Calculated properties

| compound | space group | system | method | result |
|---|---|---|---|---|
| GaAu2Zr | Fm-3m | (110) facet, 9.3 Å thick film | HISS | work function 4.77 eV |
| Au6PdMg | I4/mmm | (100) facet, 10.0 Å thick film | r2SCAN | mean distance to the nearest neighbour 2.809 Å; distance between the film's outermost nuclei 8.044 Å; shortest distance between two atoms 2.750 Å |
| AuCaBaO2Cl | P2/m | - | HSE06 | bulk modulus 47 GPa |
| CoLa | P63/mmc | Ir on the Co site, on 1 of 16 sublattice sites | PBEsol | substitution energy -1.02 eV |